At the SevenNet-0+D3(BJ) (machine-learned potential) level, MgCdZn2Si2O8 [Pm, No. 6] shows a polycrystalline shear wave velocity of 3.337 km s⁻¹ and a Θ_D (elastic) of 525.6 K.

According to DFT (r2SCAN), ordered Al1.5Ga0.5S3 [Cm, No. 8] has a polycrystalline shear wave velocity of 3.052 km s⁻¹ and a Θ_D (elastic) of 348.9 K.

According to PET-OMat-S (machine-learned potential), Er2Ru3AuSn2 [P-4m2] has a polycrystalline shear wave velocity of 1.969 km s⁻¹ and a Θ_D (elastic) of 248.9 K.

According to PET-OMAD-S (machine-learned potential), ScHfZrAl3 [Imm2, No. 44] has a polycrystalline shear wave velocity of 2.968 km s⁻¹ and a Θ_D (elastic) of 370.7 K.

At the DFT (PBEsol) level, MnFe3PtNi3 [P4mm, No. 99] shows a polycrystalline shear wave velocity of 3.023 km s⁻¹ and a Θ_D (elastic) of 442.2 K.

According to DFT (PBEsol), KAlSeTe [I212121] has a polycrystalline shear wave velocity of 1.481 km s⁻¹ and a Θ_D (elastic) of 156.2 K.

At the PET-OMat-S (machine-learned potential) level, Mn2Fe2PdPt5Ni6 [Fmm2] shows a polycrystalline shear wave velocity of 2.607 km s⁻¹ and a Θ_D (elastic) of 366.4 K.

According to DFT (PBEsol), MnFe6Ge6 [P6/mmm, No. 191] has a polycrystalline shear wave velocity of 3.147 km s⁻¹ and a Θ_D (elastic) of 447.7 K.

At the GFN1-xTB (tight binding) level, InAlGa2P3As [Pm] shows a polycrystalline shear wave velocity of 2.807 km s⁻¹ and a Θ_D (elastic) of 328.2 K.

According to DFT (r2SCAN), Ti2TaSi4Ge2 [C2, No. 5] has a polycrystalline shear wave velocity of 4.459 km s⁻¹ and a Θ_D (elastic) of 596.6 K.

At the PET-OMAD-S (machine-learned potential) level, PdCu3Au [Cm, No. 8] shows a polycrystalline shear wave velocity of 1.833 km s⁻¹ and a Θ_D (elastic) of 260.7 K.

At the DFT (r2SCAN) level, La4PdRh3 [Cm] shows a polycrystalline shear wave velocity of 1.494 km s⁻¹ and a Θ_D (elastic) of 174.1 K.

At the SevenNet-0 (machine-learned potential) level, Hf2Ti2Mn3Ir [Pmmm, No. 47] shows a polycrystalline shear wave velocity of 2.079 km s⁻¹ and a Θ_D (elastic) of 283.2 K.

According to SevenNet-0 (machine-learned potential), OsRuRh8 [P2/m, No. 10] has a polycrystalline shear wave velocity of 2.111 km s⁻¹ and a Θ_D (elastic) of 292.9 K.

At the DFT (r2SCAN) level, Ti3IrCo2 [P-3m1] shows a polycrystalline shear wave velocity of 3.176 km s⁻¹ and a Θ_D (elastic) of 438.2 K.

At the MACE-MPA-0 (machine-learned potential) level, NiAg2Cu3Ir [Cm, No. 8] shows a polycrystalline shear wave velocity of 1.923 km s⁻¹ and a Θ_D (elastic) of 267.9 K.

According to PET-OMat-S (machine-learned potential), Nb5CrRuPd [Pmm2] has a polycrystalline shear wave velocity of 3.075 km s⁻¹ and a Θ_D (elastic) of 401.1 K.

According to MACE-MPA-0 (machine-learned potential), La2Cr4Si3GeC2 [I4mm] has a polycrystalline shear wave velocity of 3.738 km s⁻¹ and a Θ_D (elastic) of 501.7 K.

At the DFT (PBEsol) level, Fe12CoNi3 [Pm-3m, No. 221] shows a polycrystalline shear wave velocity of 3.237 km s⁻¹ and a Θ_D (elastic) of 483.3 K.

At the DFT (PBEsol) level, CoRh2SeS3 [R-3m, No. 166] shows a polycrystalline shear wave velocity of 2.707 km s⁻¹ and a Θ_D (elastic) of 360.0 K.

At the MACE-MPA-0 (machine-learned potential) level, Ba2HgAsP [Cmc2_1, No. 36] shows a polycrystalline shear wave velocity of 1.721 km s⁻¹ and a Θ_D (elastic) of 179.1 K.

At the DFT (PBEsol) level, MgGePAs [I2_12_12_1, No. 24] shows a polycrystalline shear wave velocity of 2.755 km s⁻¹ and a Θ_D (elastic) of 321.4 K.

According to hybrid DFT (HSE06), ZrTaW4 [P6_3mc, No. 186] has a polycrystalline shear wave velocity of 2.571 km s⁻¹ and a Θ_D (elastic) of 328.0 K.

At the PET-OMAD-S (machine-learned potential) level, Cu2In5GaP4S4 [I-42m, No. 121] shows a polycrystalline shear wave velocity of 2.434 km s⁻¹ and a Θ_D (elastic) of 288.1 K.